Computed values

Calculations on an N dangling bond (backed by two Si) near the interface of Si3N4 on the polar faces of GaN (3.3 Å into the amorphous Si3N4 from interface 2, the N face, (000-1), of GaN against Si3N4, total charge 0, reaction: N-H → bare N + H on a nearby anion) with HISS + transition-state theory with a kT/h prefactor (remark: one path at one site in one model; the reactants have a lower arrangement; not checked against measurements) yield a decadic logarithm of the forward rate constant in 1/s, corrected for zero-point energy, at 125 °C of -8.7 and a decadic logarithm of the forward rate constant in 1/s, corrected for zero-point energy, at 400 °C of 0.3.
Calculations on Si dangling bond with two Si and one O back bonds near the interface of Si(001) with a HfO$_2$/SiO$_2$ stack (0.5 Å into the Si from interface 4, the lower (001) face of Si against SiO2, total charge -1, reaction: Si-H + H in a bond of the channel → bare Si + H2) with HISS + transition-state theory with a kT/h prefactor (remark: one path at one site in one model; the bonds that change differ from those named; the same calculation in HSE06 missed its lab check) yield a decadic logarithm of the forward rate constant in 1/s, corrected for zero-point energy, at 125 °C of -8.0 and a decadic logarithm of the forward rate constant in 1/s, corrected for zero-point energy, at 400 °C of 0.8.
Calculations on the dangling bond of a carbon antisite (top-layer silicon site, bonded to three carbon atoms) near the polar-face 4H-SiC–SiO$_2$ interface of model 4 (0.9 Å into the 4H-SiC from interface 1, the Si face, (0001), of 4H-SiC against SiO2, total charge 0, reaction: C-H + H′2 → C-H′ + HH′) with HISS + transition-state theory with a kT/h prefactor (remark: one path at one site in one model; the same calculation in HSE06 missed its lab check) yield a decadic logarithm of the forward rate constant in 1/s, corrected for zero-point energy, at 125 °C of -43.7, a decadic logarithm of the forward rate constant in 1/s, corrected for zero-point energy, at 400 °C of -20.3, a common logarithm of the zero-point-corrected back-reaction rate in s⁻¹ at 125 °C of -43.8 and a common logarithm of the zero-point-corrected back-reaction rate in s⁻¹ at 400 °C of -20.4.
With HISS + transition-state theory with a kT/h prefactor, we obtain for O vacancy in the vicinity of the a-InGa$_3$Zn$_2$O$_8$/a-HfO$_2$ interface (2.0 Å into the amorphous HfO2 from interface 1, total charge +2, reaction: H in the O vacancy + H on a nearby anion → the vacancy + H2) (remark: one path at one site in one model; not checked against measurements) a decadic logarithm of the forward rate constant in 1/s, corrected for zero-point energy, at 125 °C of 3.2, a decadic logarithm of the forward rate constant in 1/s, corrected for zero-point energy, at 400 °C of 7.4, a common logarithm of the zero-point-corrected back-reaction rate in s⁻¹ at 125 °C of 5.5 and a common logarithm of the zero-point-corrected back-reaction rate in s⁻¹ at 400 °C of 8.8.
With r²SCAN + transition-state theory with a kT/h prefactor, we obtain for a regular Si-O bond near the interface of Al2O3 on Si(001) (0.0 Å into the Si from interface 1, the upper (001) face of Si against Al2O3, total charge 0, reaction: Si-O + H2O → Si-OH + H-O) (remark: one path at one site in one model; the bonds that change differ from those named; not checked against measurements) a decadic logarithm of the forward rate constant in 1/s, corrected for zero-point energy, at 125 °C of -13.5, a decadic logarithm of the forward rate constant in 1/s, corrected for zero-point energy, at 400 °C of -2.5, a common logarithm of the zero-point-corrected back-reaction rate in s⁻¹ at 125 °C of 2.4 and a common logarithm of the zero-point-corrected back-reaction rate in s⁻¹ at 400 °C of 6.9.
With r²SCAN + transition-state theory with a kT/h prefactor, we obtain for a •N≡Ga3 center near the interface of Al$_2$SiO$_5$ on GaN(0001) (1.0 Å into the GaN from interface 2, the N face, (000-1), of GaN against Al2SiO5, total charge 0, reaction: N• + H2 → N-H + H) (remark: one path at one site in one model; not checked against measurements) a decadic logarithm of the forward rate constant in 1/s, corrected for zero-point energy, at 125 °C of 10.8, a decadic logarithm of the forward rate constant in 1/s, corrected for zero-point energy, at 400 °C of 11.9, a common logarithm of the zero-point-corrected back-reaction rate in s⁻¹ at 125 °C of 6.3 and a common logarithm of the zero-point-corrected back-reaction rate in s⁻¹ at 400 °C of 9.2.
Calculations on three-coordinated Si defect (2 × N, 1 × O neighbors) near the interface of Si(001) with Si$_4$O$_5$N$_2$ (4.1 Å into the amorphous Si4O5N2 from interface 1, total charge 0, reaction: Si-F + H2O → Si-OH + HF) with RPBE + transition-state theory with a kT/h prefactor (remark: one path at one site in one model; an end point may not be fully relaxed; not checked against measurements) yield a decadic logarithm of the forward rate constant in 1/s, corrected for zero-point energy, at 125 °C of -6.5 and a decadic logarithm of the forward rate constant in 1/s, corrected for zero-point energy, at 400 °C of 1.6.
Calculations on trivalent Si center back-bonded to two Si atoms and one O atom near the Si(001)/SiO$_2$ interface (1.2 Å into the Si from interface 1, total charge 0, reaction: Si• + NH3 → Si-NH2 + H) with r²SCAN+rVV10 + transition-state theory with a kT/h prefactor (remark: one path at one site in one model; the released atom ends up bonded, not free; an end point may not be fully relaxed; more than one step, with one saddle converged; not checked against measurements) yield a decadic logarithm of the forward rate constant in 1/s, corrected for zero-point energy, at 125 °C of 8.2 and a decadic logarithm of the forward rate constant in 1/s, corrected for zero-point energy, at 400 °C of 10.4.
Calculations on regular Ga-O bond near the a-Al$_2$O$_3$/a-InGaZnO$_4$ interface (2.3 Å into the amorphous InGaZnO4 from interface 1, total charge 0, reaction: among the atoms of Ga-O + HF, a step that breaks Ga-O and O-H and forms O-H) with r²SCAN + transition-state theory with a kT/h prefactor (remark: one path at one site in one model; a more direct path may be much lower; not checked against measurements) yield a decadic logarithm of the forward rate constant in 1/s, corrected for zero-point energy, at 125 °C of 7.9, a decadic logarithm of the forward rate constant in 1/s, corrected for zero-point energy, at 400 °C of 10.2, a common logarithm of the zero-point-corrected back-reaction rate in s⁻¹ at 125 °C of 5.9 and a common logarithm of the zero-point-corrected back-reaction rate in s⁻¹ at 400 °C of 9.0.
Calculations on O vacancy in the vicinity of the a-SiO$_2$/a-HfO$_2$ interface (2.7 Å into the amorphous HfO2 from interface 1, total charge +2, reaction: H in the O vacancy + H on a nearby anion → the vacancy + H2) with HSE06 + transition-state theory with a kT/h prefactor (remark: one path at one site in one model; not checked against measurements) yield a decadic logarithm of the forward rate constant in 1/s, corrected for zero-point energy, at 125 °C of -1.2, a decadic logarithm of the forward rate constant in 1/s, corrected for zero-point energy, at 400 °C of 4.8, a common logarithm of the zero-point-corrected back-reaction rate in s⁻¹ at 125 °C of 11.0 and a common logarithm of the zero-point-corrected back-reaction rate in s⁻¹ at 400 °C of 12.0.
With r²SCAN+rVV10 + transition-state theory with a kT/h prefactor, we obtain for a regular Zn-O bond near the interface of amorphous SiO2 on amorphous InGaZnO4 (0.6 Å into the amorphous SiO2 from interface 1, total charge 0, reaction: Zn-O + HF → Zn-F + H-O) (remark: one path at one site in one model; not checked against measurements) a decadic logarithm of the forward rate constant in 1/s, corrected for zero-point energy, at 125 °C of -1.1 and a decadic logarithm of the forward rate constant in 1/s, corrected for zero-point energy, at 400 °C of 4.9.
Calculations on an O vacancy near the interface of amorphous HfO2 on amorphous In3GaZn2O8 (1.2 Å into the amorphous In3GaZn2O8 from interface 1, total charge 0, reaction: the O vacancy + H2 → 2 H on its cations) with HISS + transition-state theory with a kT/h prefactor (remark: one path at one site in one model; not checked against measurements) yield a decadic logarithm of the forward rate constant in 1/s, corrected for zero-point energy, at 125 °C of 0.8, a decadic logarithm of the forward rate constant in 1/s, corrected for zero-point energy, at 400 °C of 6.0, a common logarithm of the zero-point-corrected back-reaction rate in s⁻¹ at 125 °C of -8.1 and a common logarithm of the zero-point-corrected back-reaction rate in s⁻¹ at 400 °C of 0.7.
Calculations on a regular Ge-O bond near the interface of GeO2 on Ge(001) (1.4 Å into the amorphous GeO2 from interface 1, total charge 0, reaction: Ge-O + HF → Ge-F + H-O) with HISS + transition-state theory with a kT/h prefactor (remark: one path at one site in one model; may include a change elsewhere in the stack; the reactants have a lower arrangement; not checked against measurements) yield a decadic logarithm of the forward rate constant in 1/s, corrected for zero-point energy, at 125 °C of 5.2 and a decadic logarithm of the forward rate constant in 1/s, corrected for zero-point energy, at 400 °C of 8.6.
With HSE06 + transition-state theory with a kT/h prefactor, we obtain for a Si dangling bond (backed by two Si and one Ge, a centre of the Pb family) near the interface of SiO$_2$ layer on Si$_{0.75}$Ge$_{0.25}$(001) strained to match silicon in-plane (0.9 Å into the Si0.75Ge0.25 from interface 1, total charge 0, reaction: Si• + HF → Si-F + H) (remark: one path at one site in one model; the released atom ends up bonded, not free; not checked against measurements) a decadic logarithm of the forward rate constant in 1/s, corrected for zero-point energy, at 125 °C of -3.8 and a decadic logarithm of the forward rate constant in 1/s, corrected for zero-point energy, at 400 °C of 3.3.
Calculations on a Si dangling bond (backed by two Si and one Ge) near the interface of HfO2/SiO2 on Si0.5Ge0.5(001) strained to Si (0.5 Å into the Si0.5Ge0.5 from interface 1, the upper (001) face of Si0.5Ge0.5 against SiO2, total charge 0, reaction: Si• + H2 → Si-H + H) with RPBE + transition-state theory with a kT/h prefactor (remark: one path at one site in one model; the bonds that change differ from those named; the released atom ends up bonded, not free; the same calculation in HSE06 missed its lab check) yield a decadic logarithm of the forward rate constant in 1/s, corrected for zero-point energy, at 125 °C of -3.1, a decadic logarithm of the forward rate constant in 1/s, corrected for zero-point energy, at 400 °C of 3.7, a common logarithm of the zero-point-corrected back-reaction rate in s⁻¹ at 125 °C of -0.5 and a common logarithm of the zero-point-corrected back-reaction rate in s⁻¹ at 400 °C of 5.2.
With LC-ωPBE + transition-state theory with a kT/h prefactor, we obtain for a Si dangling bond (backed by two Si and one O) near the interface of HfO2 on Si(001) (0.6 Å into the Si from interface 2, the lower (001) face of Si against HfO2, total charge 0, reaction: Si• + H2 → Si-H + H) (remark: one path at one site in one model; the released atom ends up bonded, not free; the same calculation in HSE06 missed its lab check) a decadic logarithm of the forward rate constant in 1/s, corrected for zero-point energy, at 125 °C of 6.0, a decadic logarithm of the forward rate constant in 1/s, corrected for zero-point energy, at 400 °C of 9.1, a common logarithm of the zero-point-corrected back-reaction rate in s⁻¹ at 125 °C of 6.7 and a common logarithm of the zero-point-corrected back-reaction rate in s⁻¹ at 400 °C of 9.5.
Calculations on O vacancy in the vicinity of the a-In$_3$GaZn$_2$O$_8$/a-Al$_2$O$_3$ interface (0.6 Å into the amorphous In3GaZn2O8 from interface 2, total charge 0, reaction: the O vacancy + H2 → 2 H on its cations) with RPBE + transition-state theory with a kT/h prefactor (remark: one path at one site in one model; more than one step, with one saddle converged; a lower spin state wasn't relaxed; not checked against measurements) yield a decadic logarithm of the forward rate constant in 1/s, corrected for zero-point energy, at 125 °C of 7.1 and a decadic logarithm of the forward rate constant in 1/s, corrected for zero-point energy, at 400 °C of 9.7.
With r²SCAN + transition-state theory with a kT/h prefactor, we obtain for a threefold-coordinated As with a dangling bond (bonded to one Al, one Ga and one In) near the interface of Al$_2$O$_3$ on As-terminated (001) In$_{0.5}$Ga$_{0.5}$As (1.1 Å into the In0.5Ga0.5As from interface 1, the upper As-terminated (001) face of In0.5Ga0.5As against Al2O3, total charge +1, reaction: As-H + H in a bond of the channel → bare As + H2) (remark: one path at one site in one model; the bonds that change differ from those named; not checked against measurements) a decadic logarithm of the forward rate constant in 1/s, corrected for zero-point energy, at 125 °C of -2.0, a decadic logarithm of the forward rate constant in 1/s, corrected for zero-point energy, at 400 °C of 4.3, a common logarithm of the zero-point-corrected back-reaction rate in s⁻¹ at 125 °C of 1.3 and a common logarithm of the zero-point-corrected back-reaction rate in s⁻¹ at 400 °C of 6.3.
Calculations on a regular O atom near the interface of amorphous Al2O3 on amorphous InGaZn4O7 (0.2 Å into the amorphous InGaZn4O7 from interface 2, total charge +1, reaction: O-H → H on another O, sought towards the channel's middle) with HISS + transition-state theory with a kT/h prefactor (remark: one path at one site in one model; may include a change elsewhere in the stack; not checked against measurements) yield a decadic logarithm of the forward rate constant in 1/s, corrected for zero-point energy, at 125 °C of 4.0, a decadic logarithm of the forward rate constant in 1/s, corrected for zero-point energy, at 400 °C of 7.8, a common logarithm of the zero-point-corrected back-reaction rate in s⁻¹ at 125 °C of 8.3 and a common logarithm of the zero-point-corrected back-reaction rate in s⁻¹ at 400 °C of 10.4.
With LC-ωPBE + transition-state theory with a kT/h prefactor, we obtain for a Si dangling bond (backed by two Si and one Ge, a model of the Pb1 centre) near the interface of SiO$_2$ layer on Si$_{0.5}$Ge$_{0.5}$(001) strained to match silicon in-plane (1.0 Å into the Si0.5Ge0.5 from interface 1, total charge 0, reaction: Si• + H2 → Si-H + H) (remark: one path at one site in one model; the same calculation in HSE06 missed its lab check) a decadic logarithm of the forward rate constant in 1/s, corrected for zero-point energy, at 125 °C of -0.5, a decadic logarithm of the forward rate constant in 1/s, corrected for zero-point energy, at 400 °C of 5.2, a common logarithm of the zero-point-corrected back-reaction rate in s⁻¹ at 125 °C of 10.3 and a common logarithm of the zero-point-corrected back-reaction rate in s⁻¹ at 400 °C of 11.6.
With HSE06 + transition-state theory with a kT/h prefactor, we obtain for an N vacancy near the interface of SiO$_2$ on the polar faces of GaN (5.9 Å into the GaN from interface 2, the N face, (000-1), of GaN against SiO2, total charge +2, reaction: H in the N vacancy → the vacancy + H on a nearby anion) (remark: one path at one site in one model; not checked against measurements) a decadic logarithm of the forward rate constant in 1/s, corrected for zero-point energy, at 125 °C of -15.7, a decadic logarithm of the forward rate constant in 1/s, corrected for zero-point energy, at 400 °C of -3.8, a common logarithm of the zero-point-corrected back-reaction rate in s⁻¹ at 125 °C of -2.5 and a common logarithm of the zero-point-corrected back-reaction rate in s⁻¹ at 400 °C of 4.0.
Calculations on a regular In-O bond near the interface of amorphous Al$_2$O$_3$ on cubic bixbyite (Ia3̄) In$_2$O$_3$(001) (0.6 Å into the bixbyite In2O3 from interface 2, total charge 0, reaction: In-O + H2 → In-H + H-O) with HISS + transition-state theory with a kT/h prefactor (remark: one path at one site in one model; not checked against measurements) yield a decadic logarithm of the forward rate constant in 1/s, corrected for zero-point energy, at 125 °C of -4.1 and a decadic logarithm of the forward rate constant in 1/s, corrected for zero-point energy, at 400 °C of 3.1.
With r²SCAN+rVV10 + transition-state theory with a kT/h prefactor, we obtain for oxygen vacancy near the Al$_2$O$_3$/GaN(0001) interface (0.8 Å into the amorphous Al2O3 from interface 1, the Ga face, (0001), of GaN against Al2O3, total charge 0, reaction: the O vacancy + H2 → 2 H on its cations) (remark: one path at one site in one model; not checked against measurements) a decadic logarithm of the forward rate constant in 1/s, corrected for zero-point energy, at 125 °C of -1.7, a decadic logarithm of the forward rate constant in 1/s, corrected for zero-point energy, at 400 °C of 4.5, a common logarithm of the zero-point-corrected back-reaction rate in s⁻¹ at 125 °C of -12.9 and a common logarithm of the zero-point-corrected back-reaction rate in s⁻¹ at 400 °C of -2.1.
With RPBE + transition-state theory with a kT/h prefactor, we obtain for regular In-O bond near the a-HfO$_2$/a-In$_2$O$_3$ interface (0.5 Å into the amorphous In2O3 from interface 1, total charge 0, reaction: among the atoms of In-O + H2, a step that breaks In-O, In-O, In-O, In-O, In-O, In-O and H-H and forms In-O, In-O, In-O, In-H, In-H, In-O, In-O, In-O and O-H) (remark: one path at one site in one model; a more direct path may be much lower; not checked against measurements) a decadic logarithm of the forward rate constant in 1/s, corrected for zero-point energy, at 125 °C of 2.0, a decadic logarithm of the forward rate constant in 1/s, corrected for zero-point energy, at 400 °C of 6.7, a common logarithm of the zero-point-corrected back-reaction rate in s⁻¹ at 125 °C of -1.4 and a common logarithm of the zero-point-corrected back-reaction rate in s⁻¹ at 400 °C of 4.7.
Calculations on a two-Si-backed N dangling-bond trap near the Si$_3$N$_4$-on-Si(001) interface (1.6 Å into the amorphous Si3N4 from interface 1, total charge 0, reaction: N• + H2 → N-H + H) with RPBE + transition-state theory with a kT/h prefactor (remark: one path at one site in one model; the bonds that change differ from those named; not checked against measurements) yield a decadic logarithm of the forward rate constant in 1/s, corrected for zero-point energy, at 125 °C of -0.4, a decadic logarithm of the forward rate constant in 1/s, corrected for zero-point energy, at 400 °C of 5.2, a common logarithm of the zero-point-corrected back-reaction rate in s⁻¹ at 125 °C of 6.8 and a common logarithm of the zero-point-corrected back-reaction rate in s⁻¹ at 400 °C of 9.5.
With HISS + transition-state theory with a kT/h prefactor, we obtain for an interface-adjacent O vacancy for o-Hf$_{0.5}$Zr$_{0.5}$O$_2$(100) on a-SiO$_2$ (0.3 Å into the orthorhombic Hf0.5Zr0.5O2 from interface 2, total charge +1, reaction: H in the O vacancy → the vacancy + H on a nearby anion) (remark: one path at one site in one model; not checked against measurements) a decadic logarithm of the forward rate constant in 1/s, corrected for zero-point energy, at 125 °C of -16.4, a decadic logarithm of the forward rate constant in 1/s, corrected for zero-point energy, at 400 °C of -4.2, a common logarithm of the zero-point-corrected back-reaction rate in s⁻¹ at 125 °C of -1.0 and a common logarithm of the zero-point-corrected back-reaction rate in s⁻¹ at 400 °C of 4.9.
With r²SCAN + transition-state theory with a kT/h prefactor, we obtain for an In dangling bond with two P and one O back bonds near the interface between Al$_2$O$_3$ and In-terminated InP(001) (0.4 Å into the InP from interface 2, the lower cation-terminated (001) face of InP against Al2O3, total charge 0, reaction: In-H → bare In + H in a nearby bond) (remark: one path at one site in one model; the bonds that change differ from those named; not checked against measurements) a decadic logarithm of the forward rate constant in 1/s, corrected for zero-point energy, at 125 °C of -1.7 and a decadic logarithm of the forward rate constant in 1/s, corrected for zero-point energy, at 400 °C of 4.5.
Calculations on an N dangling bond (backed by two Si) near the interface of Si3N4 on the polar faces of Al0.25Ga0.75N (5.2 Å into the amorphous Si3N4 from interface 1, the metal face, (0001), of Al0.25Ga0.75N against Si3N4, total charge 0, reaction: N• + H2 → N-H + H) with LC-ωPBE + transition-state theory with a kT/h prefactor (remark: one path at one site in one model; not checked against measurements) yield a decadic logarithm of the forward rate constant in 1/s, corrected for zero-point energy, at 125 °C of 5.1, a decadic logarithm of the forward rate constant in 1/s, corrected for zero-point energy, at 400 °C of 8.5, a common logarithm of the zero-point-corrected back-reaction rate in s⁻¹ at 125 °C of 1.1 and a common logarithm of the zero-point-corrected back-reaction rate in s⁻¹ at 400 °C of 6.1.